1. the reaction CH3CH(CH3)OH* → CH3C(CH3)OH* + H* on Ir(111) precovered with 11.6 F per nm², 1.03 nm² cell: r²SCAN+rVV10//rev-vdW-DF2 (remark: the same calculation in rev-vdW-DF2 missed its lab check on clean surfaces' barriers; the barrier may be too low, as DFT didn't follow the whole path; any barrier to entering the layer is left out) transition-state level on the energy profile, with the gas-phase reactant as zero -2.11 eV
2. (111) facet of MgO, hydroxylated to 13.1 bridging OH per nm², O atom (in CH3O3S; bonded to S, and to 3 Mg of the surface) of the adsorbed product of the step OH* + MeSO3H → O3SMe* + H2O, θ = 1.09 nm⁻²: r²SCAN+rVV10 (remark: the product may have lower forms) O–S bond length 1.51 angstrom, distance from O to the nearest surface Mg atom 2.22 angstrom, maximum bond length r_max(O–Mg_surf) 2.26 angstrom, vertical distance above the highest heavy atom of the adsorbate-free surface 0.3 angstrom
3. Si–O bond cleavage in Si(OH)F₂-OSiH₃ (SiO₂ cluster model) by acetic acid in aqueous solution, associative attack at 1 molar etchant, with 3 more water molecules included explicitly: PBE0-D3(BJ)/SMD//B3LYP-D4 (remark: this method missed its lab check; in ωB97M-V/SMD it lies below a neighboring minimum, so is no barrier from that side) Gibbs free energy change at 25 °C from the separated reactants to transition state 1 (Si-O bond-forming step) 37.7 kJ mol⁻¹
4. Yb-substituted wurtzite GaN (25% cation-site substitution), fully relaxed Ga₃₆Yb₁₂N₄₈ supercell, one special quasi-random structure: r²SCAN+rVV10 (remark: not checked against measurements) static dielectric constant perpendicular to c at fixed strain 10.41, static dielectric constant parallel to c at constant strain, ε∥^S 12.63
5. hydroxylated (101) surface of α-cristobalite SiO₂ with 4.9 single silanol groups nm⁻², etch step (*NH)2(*O)SiF + HF(g) + H2O(g) → (*NH)(*O)SiF2···*NH2 + H2O(g) (HF adding across the Si-N back bond, with H2O as the proton's relay; NH in place of two of the site's O neighbours), in-plane supercell area: 1.63 nm2: RPBE//r²SCAN+rVV10 (remark: r2SCAN+rVV10 missed its lab check on barriers; a better way to the gas may need less) overall barrier including desorption (largest rise from any state to a later one) 1.02 eV
6. niobium–thallium neutral-atom pair in isolation, collision: head-on, energy: CM frame, electronic state: lowest found: scalar-relativistic MP2 (remark: not checked against measurements; lacks spin-orbit coupling, which matters here) turning-point distance for a collision energy of 1 eV 2.144 angstrom, turning-point distance for a collision energy of 3 eV 2.031 angstrom, turning-point distance for a collision energy of 10 eV 1.815 angstrom, turning-point distance for a collision energy of 30 eV 1.550 angstrom, turning-point distance for a collision energy of 100 eV 1.246 angstrom
7. clean copper (100) surface, ordered monolayer of the phosphonic acid C2H7O3P (R-PO(OH)2 → RPO3H* + ½ H2, R = ethyl), 1-molecule cell, 3.94 molecules/nm²: optB88-vdW on rev-vdW-DF2 geometries (remark: not checked against measurements; noisy by about 0.05 eV) bare-surface work function Φ0 4.82 eV
8. an isolated pair of neutral Hf and Ir atoms, lowest electronic state found, relative to the separate atoms: scalar-relativistic Hartree-Fock (remark: not checked against measurements; lacks spin-orbit coupling, which matters here) interaction energy at a separation of 1.1 Å 165.5 eV, interaction energy at a separation of 1.2 Å 100.4 eV, interaction energy at a separation of 1.3 Å 60.71 eV, interaction energy at a separation of 1.4 Å 36.17 eV, interaction energy at a separation of 1.5 Å 21.08 eV, interaction energy at a separation of 1.6 Å 11.83 eV